Simulation summary

PBEsol gives the (100) surface plane of monoclinic Hf3CoGa3 [C2/m, monoclinic] (film 9.3 angstroms in thickness) a near-Fermi-level density of states (DOS, window half-width ≈ 0.2 eV) of 0.670 states/eV per atom.